- AgIn2SbTe2 (Cmc21), C at the Sb position: r2SCAN+rVV10 with HSE06 band edges ε(-/0) − Ev 0.20 eV, Ec − ε(-/0) 0.28 eV
- alpha-vanadium(V) oxide, H at an interstitial site: r2SCAN+rVV10 with HSE06 band edges ε(0/+) − Ev 2.45 eV, Ec − ε(0/+) 0.81 eV
- GeNb2O6 (Cc), Ga at the Ge position: DD-RSH-CAM ε(0/+) − Ev 1.90 eV, Ec − ε(0/+) 1.18 eV, ε(-/0) − Ev 2.22 eV, Ec − ε(-/0) 0.86 eV
- Cd2ZnSe2S (Cmc21), Se vacancy: DFT-HSE06 ε(0/2+) − Ev 1.08 eV, Ec − ε(0/2+) 0.95 eV
- Al5As3S3 (Pmm2), S antisite on the Al site, 1a (0, 0, 0): DFT-HSE06 ε(3-/-) − Ev 1.99 eV, Ec − ε(3-/-) 0.32 eV
- kesterite Ag2ZnGeS4 (I-4), Ag on Zn's site: DFT-HSE06 ε(-/0) − Ev 0.50 eV, Ec − ε(-/0) 1.65 eV
- SrZrF6 (Cmme), Li on Sr's site: DFT-HSE06 ε(-/+) − Ev 1.01 eV, Ec − ε(-/+) 7.71 eV
- delafossite silver indium oxide (R-3m), Ag antisite on the In site: DD-RSH-CAM ε(0/+) − Ev 0.10 eV, Ec − ε(0/+) 2.26 eV, ε(-/0) − Ev 1.51 eV, Ec − ε(-/0) 0.85 eV
- GaAl7O12 (R-3), interstitial Ga: DFT-HSE06 ε(+/3+) − Ev 4.92 eV, Ec − ε(+/3+) 2.53 eV, ε(-/+) − Ev 5.64 eV, Ec − ε(-/+) 1.81 eV
- SrSi7P10 (P1), La at the Sr position: r2SCAN with HSE06 band edges ε(0/+) − Ev 1.33 eV, Ec − ε(0/+) 0.03 eV
- SrZn2O3 (Immm), H at an interstitial site: DFT-HSE06 (remark: further charges may be stable) ε(-/+) − Ev 2.89 eV, Ec − ε(-/+) 0.10 eV
- Ca4SiN4 (P21/c), N vacancy, 4e Wyckoff site, (x, y, z) = (0.4, 0.53, 0.6): r2SCAN with HSE06 band edges (remark: further charges may be stable) ε(2+/3+) − Ev 0.35 eV, Ec − ε(2+/3+) 2.11 eV, ε(+/2+) − Ev 1.18 eV, Ec − ε(+/2+) 1.28 eV
- BaAu2SnS4 (C2221), Sn vacancy: r2SCAN+rVV10 with HSE06 band edges ε(4-/2-) − Ev 1.38 eV, Ec − ε(4-/2-) 0.10 eV
- Cd2OSe (I-42d), Se antisite on the Cd site: r2SCAN with HSE06 band edges (remark: further charges may be stable) ε(+/2+) − Ev 0.45 eV, Ec − ε(+/2+) 0.39 eV
- α-aluminum oxide, pair made of the O self-interstitial and C at the Al position: DFT-r2SCAN (remark: the host may rearrange around C_Al–O_i(+3)) ε(2+/3+) − Ev -0.13 eV
- titanite-type CaGe2O5 (C2/c), Ca antisite on the Ge site, 4a (0, 0, 0): r2SCAN with HSE06 band edges ε(2-/-) − Ev 2.00 eV, Ec − ε(2-/-) 2.63 eV
- wurtzite ZnO (P63mc), Ag on Zn's site next to S on O's site: PBE0 ε(0/3+) − Ev 1.10 eV, ε(-/0) − Ev 1.94 eV
- antifluorite magnesium stannide (Fm-3m), N at the Sn position: r2SCAN with HSE06 band edges ε(0/+) − Ev 0.06 eV, Ec − ε(0/+) 0.14 eV
- Ca2CuZn2P3 (P63/mmc), Mg on Cu's site: DFT-HSE06 ε(0/+) − Ev 0.86 eV, Ec − ε(0/+) 0.02 eV
- diamond (carbon), pair made of substitutional Sn and substitutional Sn: DFT-HSE06 (remark: Sn_C–Sn_C(0) may not be converged; Sn_C–Sn_C(-2) may not be converged) ε(2-/0) − Ev 4.57 eV, Ec − ε(2-/0) 0.74 eV
- ordoñezite (zinc antimonate), H at an interstitial site: r2SCAN with HSE06 band edges ε(0/+) − Ev 2.74 eV, Ec − ε(0/+) 0.02 eV
- AgIn5S8 (F-43m), S self-interstitial: DFT-HSE06 ε(0/+) − Ev 0.45 eV, Ec − ε(0/+) 0.50 eV
- CdBeS2 (I-42d), Be vacancy: DFT-HSE06 ε(0/2+) − Ev 0.79 eV, Ec − ε(0/2+) 2.73 eV, ε(2-/0) − Ev 1.34 eV, Ec − ε(2-/0) 2.18 eV
- Ag2CdSnS4 (Pc), In on Cd's site: DD-RSH-CAM ε(0/+) − Ev 2.05 eV, Ec − ε(0/+) 0.02 eV
- InSbSe (Pm), Cl at the Se position, Wyckoff site 1b, x = 0.08, y = 0.5, z = 0.81: r2SCAN+rVV10 with HSE06 band edges ε(-/+) − Ev 1.01 eV, Ec − ε(-/+) 0.35 eV
- RbSb2 (C2/m), N on Sb's site, site 4i at 0.1 0 0.61: r2SCAN+rVV10 with HSE06 band edges (remark: further charges may be stable) ε(2-/0) − Ev 0.85 eV, Ec − ε(2-/0) 0.03 eV
- ordered AgGa0.5Al0.5O2 (P-3m1), Sr at the Ag position: r2SCAN with HSE06 band edges ε(0/+) − Ev 2.37 eV, Ec − ε(0/+) 0.06 eV
- β-gallium(III) oxide, pair made of Zr at the Ga position and Be at the Ga position: PBE0 ε(0/+) − Ev 1.07 eV
- MgTe2O5 (Pbcn), Mg vacancy: DFT-HSE06 ε(-/0) − Ev 0.05 eV, Ec − ε(-/0) 3.32 eV, ε(2-/-) − Ev 0.19 eV, Ec − ε(2-/-) 3.18 eV
- Mg2TaN3 (C2/m), Mg self-interstitial: DFT-HSE06 (remark: further charges may be stable) ε(+/2+) − Ev 2.13 eV, Ec − ε(+/2+) 0.00 eV, ε(0/+) − Ev 2.13 eV, Ec − ε(0/+) 0.00 eV
- NaBS2O8 (P2/c), H at an interstitial site: DFT-HSE06 ε(-/+) − Ev 4.85 eV, Ec − ε(-/+) 3.39 eV
- Y2Mo4O15 (P21/c), Co at the Mo position, 4e Wyckoff site, (x, y, z) = (0.12, 0.1, 0.16): DFT-HSE06 ε(+/2+) − Ev 1.19 eV, Ec − ε(+/2+) 3.61 eV, ε(-/+) − Ev 2.02 eV, Ec − ε(-/+) 2.78 eV, ε(2-/-) − Ev 2.73 eV, Ec − ε(2-/-) 2.07 eV